DFT results

Within r2SCAN+rVV10, the etch step (*N)(*O)2Si(NH2) + HCl(g) → (*N)(*O)2SiCl + NH3(g) (HCl replacing NH2) on a-Si$_{2}$N$_{2}$O slab carrying 1.7 NH$_{2}$, 3.4 OH and 3.4 NH per nm² of surface (site: Si, initial bonds: O 1.63 Å, O 1.64 Å, N 1.71 Å, N 1.72 Å, bond broken: 1.71 Å, cell area: 1.18 nm²) (remark: one patch of a glass that a learned potential made; one site of one small amorphous model; the saddle covers only a later part of the step; the surface is metastable, as it has a lower form) is found to have a zero-point correction to the barrier measured from the separated reactants of 0.19 eV.
Within r2SCAN+rVV10, the reaction As-As + HCl → As-Cl + H-As of one molecule with one As-As bond in amorphous As2Se3 (at one 2.5 Å bond picked as typical, with the attacked As bonded to 2 Se and 1 As, and the leaving As to 2 Se and 1 As at angles of 89° and 101° to the bond) (remark: a learned potential made the glass; the highest of 2 saddles) is found to have a ΔE$_{ZPE}$ at the TS (vs. free gas + empty glass) of 0.03 eV.